Computed values

[r2SCAN+rVV10] Sc2MnS4 (space group Fd-3m), neutral S vacancy, 28-atom cell (remark: not the ground state; doubtful: the moment doesn't fit the electron count, so bands are partly filled on this k-mesh): total spin moment m_s of the cell = 18.35 μ_B, highest spin moment of any atom = 4.316 μ_B
[PBEsol] CaV2O6 (space group C2/m), carbon substituting for oxygen (C_O) (site 3 of 3), 1 out of 18: total spin moment m_s of the cell = 1.998 μ_B
[PBEsol] ordered Hf0.5Ti0.5GeO4 (space group Imm2), neutral interstitial hydrogen atom (H_i), 24-atom simulation cell: total spin moment m_s of the cell = 0.944 μ_B, highest spin moment of any atom = 0.320 μ_B
[HSE06] α-Sr2VO4 (space group I4/mmm), Ce substituting for Sr, 1 in 10: total spin moment m_s of the cell = 7 μ_B, highest spin moment of any atom = 1.298 μ_B
[PBEsol] Mg2CuTeO6 (space group P1), neutral magnesium vacancy (VMg) (6-fold site), 30-atom simulation cell (remark: doubtful): total spin moment m_s of the cell = 1 μ_B
[r²SCAN] CaWO4 (space group I41/a), ruthenium substituting for calcium (RuCa), 25% Ru doping: total spin moment m_s of the cell = 4 μ_B, highest spin moment of any atom = 3.212 μ_B
[r²SCAN] Ba8AgAs5 (space group I-4), germanium substituting for arsenic (GeAs) (site 1 of 2), 10% Ge doping: total spin moment m_s of the cell = 1 μ_B
[PBEsol] NaGeBiTe3 (space group P3m1), neutral bismuth vacancy (VBi), 24-atom simulation cell (remark: doubtful: the moment doesn't fit the electron count, so bands are partly filled on this k-mesh): total spin moment m_s of the cell = 0.552 μ_B, highest spin moment of any atom = 0.104 μ_B
[PBEsol] Lu2ZnO4 (space group C2/m), Ag substituting for Zn, 1 in 4: total spin moment m_s of the cell = 1 μ_B, highest spin moment of any atom = 0.263 μ_B
[BEEF-vdW] Ti3FeAl3Si2 (space group P31m), neutral Fe-on-Ti antisite, 27-atom cell (remark: doubtful): total spin moment m_s of the cell = 1.64 μ_B
[r²SCAN] KCrO2 (space group P63/mmc), neutral chromium vacancy (VCr), 32-atom simulation cell (remark: not the ground state): total spin moment m_s of the cell = 18 μ_B, highest spin moment of any atom = 2.615 μ_B
[HSE06] CrAs2 (space group Pnn2), S substituting for As, 1 in 24 (remark: doubtful): total spin moment m_s of the cell = 0.250 μ_B, highest spin moment of any atom = 3.057 μ_B
[PBEsol] Li4RuH6 (space group R-3c), neutral Ru-on-Li antisite (8-fold site), 44-atom cell: total spin moment m_s of the cell = 1 μ_B, highest spin moment of any atom = 0.357 μ_B
[TM] ordered In0.25Al0.75P0.5Sb0.5 (space group P3m1), neutral aluminum vacancy (VAl) (next to 4 Sb), 32-atom simulation cell (remark: doubtful: the moment doesn't fit the electron count, so bands are partly filled on this k-mesh): total spin moment m_s of the cell = 0.595 μ_B, highest spin moment of any atom = 0.046 μ_B
[r²SCAN] SrLaFeSnO6 (space group Pc), Sb substituting for Sn, 1 in 4 (remark: not the ground state): total spin moment m_s of the cell = 19 μ_B, highest spin moment of any atom = 3.992 μ_B
[MS-PBEl] K2AcLaS4 (space group P2/m), zirconium substituting for lanthanum (ZrLa), 1 out of 4: total spin moment m_s of the cell = 1.002 μ_B, highest spin moment of any atom = 0.534 μ_B